1. Mg2Ti3AlS8 [R-3m], neutral magnesium on the titanium site, supercell of 28 atoms: DFT-HSE06 density of states N(E) averaged over approximately EF ± 0.4 eV 0.102 states/eV per atom, spin polarisation of the electronic states near the Fermi level 65.84 %, total spin magnetic moment of the cell 4 μ_B, largest on-site spin moment 0.837 μ_B
2. CrRh6Sn [P4/mmm], substitutional gallium on the tin site, 1/4 substitution: DFT-PBEsol density of states N(E) averaged over approximately EF ± 0.4 eV 0.882 states/eV per atom, spin polarisation of the electronic states near the Fermi level 11.54 %, total spin magnetic moment of the cell 2.195 μ_B, largest on-site spin moment 1.008 μ_B
3. ordered Hg0.5Mg0.5Se0.5Te0.5 [R3m], substitutional indium on the mercury site, 1/7 substitution: DFT-r2SCAN unit-cell edge length a 4.516 angstrom, cell length c 21.53 angstrom, ⟨dNN⟩ (dopant site, 4-fold coordination) 2.696 angstrom, atomic volume change ΔΩ/Ω0 1.097 %
4. TiPd4Ni3Ge4(001) surface [P-42m], 19.2 Å thick: DFT-HSE06 density of states N(E) averaged over approximately EF ± 0.2 eV 0.363 states/eV per atom, spin polarisation of the electronic states near the Fermi level -3.92 %, largest on-site spin moment 1.062 μ_B